Computed values

We ran PBE0 on 2H-YCuO<sub>2</sub> (P = 5 GPa) and found that its calculated direct gap E<sub>g</sub>,dir is 4.952 eV.
We ran OFR2 on Ga4 Hf1 Sb4 Ti3 [I4mm] and found that its electronic density of states near the Fermi level (within about 0.4 eV) is 0.770 states/eV per atom and its TiGaSb–HfGaSb mixing energy (P4/nmm endmembers as reference) is 7.342 meV atom⁻¹.
When paramontroseite VO<sub>2</sub> (biaxial ε<sub>∥</sub> = +1.2%, (010) plane) is calculated with HSE12s (remark: doubtful), the calculated band gap E<sub>g</sub> is 1.9 eV. Measurements on unstrained VO2 (monoclinic M1, P21/c) find an optical gap of 0.6 eV.
We ran HSE06+D3(BJ) on C2 Ge1 Si1 [P-6m2] and found that its calculated band gap E<sub>g</sub> is 2.3 eV.
We ran DFT-PBEsol on Cs3NaMo2O8 [P-3m1] and found that its directional harmonic mean hole mass ⟨1/m<sub>h</sub>*⟩⁻¹ is 3.678 mₑ, its polycrystalline shear modulus in the Voigt-Reuss-Hill approximation is 12.08 GPa, its isotropic Young's modulus in the Voigt–Reuss–Hill (VRH) scheme is 31.36 GPa, its elastic stiffness constant C<sub>11</sub> is 43.27 GPa, its elastic stiffness constant C<sub>12</sub> is 20.93 GPa and its elastic stiffness constant C<sub>13</sub> is 9.07 GPa.
When As1 H1 Sr1 [R3m] is calculated with DFT-PBEsol, the lowest optical phonon frequency at Γ (imaginary shown as negative) is 121.4 cm^-1, the mean clamped-ion dielectric constant is 8.095 and the zero-frequency electronic refractive index (directional average) is 2.845.
When L12 TiRh<sub>3</sub> (-1.5% [001] uniaxial strain) is calculated with DFT-r2SCAN, the electronic density of states near the Fermi level (within about 0.2 eV) is 0.853 states/eV per atom, the mean Fermi velocity ⟨v<sub>F</sub>⟩ is 4.308 10⁵ m/s, the E<sub>strain</sub> is 2.518 meV atom⁻¹ and the stress along the uniaxial loading direction (positive for tension) is -3.888 GPa.
When LaAlTa2O8 [Cmmm] is calculated with DFT-r2SCAN, the formation energy from the elements is -3.2 eV per atom.
We ran DFT-r2SCAN on beta-TaNO (biaxial ε<sub>∥</sub> = +1%, (001) plane) and found that its largest Ta–ligand distance in the first coordination shell is 2.184 Å and its relative change in the (001) interplanar spacing is -0.724 %.
When MgHg5Se4Te2 [P3m1] (-1% biaxial strain in the (0001) plane) is calculated with PET-MAD-S 1.6 (machine-learned potential), the E<sub>strain</sub> is 1.502 meV atom⁻¹ and the average in-plane stress (tensile positive) is -0.772 GPa.
We ran G0W0+BSE on GaAlN2 [P-4m2] (+0.8% biaxial strain in the (001) plane) and found that its BSE refractive index at 589 nm is 2.309.
We ran PET-OMat-S (machine-learned potential) on Hf1 Mo4 Sc1 [F-43m] (P = 10 GPa) (remark: without LO-TO splitting) and found that its highest Γ-point phonon frequency is 360 cm^-1.
When C1 Si1 Sn2 [P3m1] (-1% [0001] uniaxial strain) is calculated with rSCAN, the electronic density of states near the Fermi level (within about 0.2 eV) is 0.116 states/eV per atom.
We ran HISS on Hg1 Na2 S4 Si1 [I-42m] (-3% [110] uniaxial strain) (remark: without LO-TO splitting) and found that its highest Γ-point phonon frequency is 566 cm^-1.
When Ta3Tl [P4/mmm] (at 4.5 GPa) is calculated with DFT-r2SCAN, the electronic density of states near the Fermi level (within about 0.2 eV) is 0.490 states/eV per atom and the mean Fermi velocity ⟨v<sub>F</sub>⟩ is 4.159 10⁵ m/s.
When Ca1 Cu2 In1 [Pmma] is calculated with DFT-HSE06, the formation energy from the elements is -0.3 eV per atom.
When Bi1 Cl1 Te1 [P6<sub>3</sub>mc] is calculated with PET-MAD-S 1.6+D3(BJ) (machine-learned potential), the lattice thermal conductivity at 300 K, averaged over x, y and z is 2.379 W/m-K, the 300 K lattice thermal conductivity (LTC) transverse to the c axis is 3.167 W/m-K, the c-axis κ<sub>lat</sub> at 300 K is 0.802 W/m-K and the average lattice thermal conductivity of the isotopically pure crystal at 300 K is 2.389 W/m-K.
When P2 Rb2 Si1 [Ibam] is calculated with MACE-MPA-0 (machine-learned potential), the lowest optical phonon frequency at Γ (imaginary shown as negative) is 62.54 cm^-1.
When Mg1 Ti1 Zn2 [Fm-3m] is calculated with DFT-PBEsol, the volume is 16 Å³/atom.
We ran DFT-PBEsol on As4 Cs3 H4 Rb1 [P1] and found that its lowest optical phonon frequency at Γ (imaginary shown as negative) is 34.92 cm^-1.
We ran OFR2 on pyrite-type TiO2 [Pa-3] and found that its formation energy from the elements is -3.0 eV per atom. Experimentally, TiO2 (phase not stated) has a formation enthalpy of -939.7 kJ/mol, or -3.246 eV/atom (298.15 K).
We ran rVV10 on Ga1 In1 S2 [R3m] (remark: without LO-TO splitting) and found that its highest Γ-point phonon frequency is 317 cm^-1.
We ran sX-LDA on fluorite-type CoSi2 [Fm-3m] (remark: doubtful) and found that its electronic density of states near the Fermi level (within about 0.4 eV) is 0.271 states/eV per atom.
We ran optB86b-vdW on S3 Se1 Zr2 [P3m1] and found that its electronic density of states near the Fermi level (within about 0.2 eV) is 0.263 states/eV per atom.
We ran DFT-r2SCAN on BaPtBiO6 [P312] and found that its electronic density of states near the Fermi level (within about 0.2 eV) is 0.873 states/eV per atom.
We ran DFT-PBEsol on Ag5 Sn1 [P-62m] (biaxial ε<sub>∥</sub> = +1%, (0001) plane) and found that its electronic density of states near the Fermi level (within about 0.2 eV) is 0.314 states/eV per atom and its average in-plane stress (tensile positive) is 1.748 GPa.
When F1 I2 K1 Sn1 [P2<sub>1</sub>/m] (biaxial ε<sub>∥</sub> = +3%, (001) plane) is calculated with r2SCAN+D3(BJ), the E<sub>strain</sub> is 4.703 meV atom⁻¹ and the average in-plane stress (tensile positive) is 0.746 GPa.
We ran PET-MAD-S 1.6 (machine-learned potential) on BeHg3Te4 [P-4m2] and found that its volume is 32 Å³/atom.
We ran DFT-PBEsol on In2Ga2P3As [R3m] and found that its formation energy from the elements is -0.3 eV per atom.
When LiHfRhPb [F-43m] is calculated with DFT-PBEsol, the directional harmonic mean hole mass ⟨1/m<sub>h</sub>*⟩⁻¹ is 0.543 mₑ, the polycrystalline shear modulus in the Voigt-Reuss-Hill approximation is 59.26 GPa, the isotropic Young's modulus in the Voigt–Reuss–Hill (VRH) scheme is 154.3 GPa, the elastic stiffness constant C<sub>11</sub> is 180.4 GPa and the elastic stiffness constant C<sub>12</sub> is 104.9 GPa.
When Mo1 Ni3 Ru3 Ti1 [P4mm] is calculated with DFT-r2SCAN, the lattice parameter along the a axis is 3.723 Å, the lattice parameter c is 7.413 Å, the ρ is 10.07 g/cm3 and the mean nearest-neighbor separation is 2.559 Å.
We ran DFT-PBEsol on Mg3ZnSn2O8 [R-3m] and found that its calculated direct gap E<sub>g</sub>,dir is 1.257 eV.